Calculated properties

Calculations on the recoil ejection of Ga(NH2) from the surface of GaN(101̄0) fully terminated with NH₂ on the top Ga atoms and H on the top N atoms, one per atom (12.65 eV of recoil energy imparted along the outward normal to the entire Ga(NH₂) moiety, attached via 3 Ga–N bonds with its Ga lying 2.47 Å beneath the topmost atom, 0.99 nm² simulation cell, 0 K, single run) with r2SCAN molecular dynamics (remark: may be off, as the trajectory didn't conserve energy well) yield a greatest force pulling the Ga(NH2) back of 5.64 eV/Å, a rise of the Ga(NH2) at the greatest force of 1.03 Å, an angle of its flight from the normal (as the Ga(NH2) comes clear) of 53 degrees, a kinetic energy of its lateral motion (as the Ga(NH2) comes clear) of 0.55 eV, a kinetic energy of its rotation and vibration (as the Ga(NH2) comes clear) of 0.21 eV and a kinetic energy of the slab (as the Ga(NH2) comes clear) of 2.87 eV. With HSE06 (partly with r2SCAN force constants) + T-matrix and Boltzmann transport, we obtain for a Te_Si center in elemental silicon (charge state q = 0) (remark: the same calculation in r2SCAN missed its lab check; rough, as its electronic state depends on the k-points; the force constants are rough) a lattice thermal conductivity at 300 K (1e17 defects/cm³) of 172 W/(m K), a lattice thermal conductivity at 300 K (1e18 defects/cm³) of 162 W/(m K), a lattice thermal conductivity at 300 K (1e19 defects/cm³) of 125 W/(m K) and a lattice thermal conductivity at 300 K (1e20 defects/cm³) of 59.6 W/(m K). With transition-state theory on r2SCAN+rVV10, we obtain for the reaction O-H* + (O)2Ta(NMe2)3* → (O)3Ta(NMe2)2* + HNMe2 (later ligand exchange; following O-H* + Ta(NMe2)5 → O-Ta(NMe2)4* + HNMe2 and then O-H* + O-Ta(NMe2)4* → (O)2Ta(NMe2)3* + HNMe2; the grafted Ta is bonded to two O and one OH of the surface) on hydroxylated Al₂O₃(0001) of the α phase, with 15.3 bridging OH groups per nm² (calculated in a cell of 1.37 square nanometers) (remark: this method missed its lab check on barriers; the products lie above the transition state) a log10 of the rate constant of crossing the barrier in s⁻¹ (100 °C) of 8.0, a log10 of the rate constant of crossing the barrier in s⁻¹ (200 °C) of 9.0, a log10 of the rate constant of crossing the barrier in s⁻¹ (300 °C) of 9.6 and a log10 of the rate constant of crossing the barrier in s⁻¹ (400 °C) of 10.0. With r2SCAN on r2SCAN+rVV10 geometries, we obtain for the reaction Na-O + NH3 → Na-NH2 + H-O of one molecule with one Na-O bond in Na₂Si₂O₅ with an amorphous structure (at one typical 2.33 Å bond of the attacked NaO5 unit, leaving-group O attached to 1 Si and 3 Na, its other bonds at 94°, 101° and 113° to this one) (remark: barely checked against measurements; a learned potential made the glass; other bonds change too; probably about 0.2 eV too low, to judge by coupled cluster on molecules; the search is unsure in glasses with a metal; the attacked bond doesn't fully break) a transition-state energy (relative to the free gas and the empty glass) of 2.04 eV and an activation barrier (from the molecule's lowest state beside the bond) of 2.17 eV.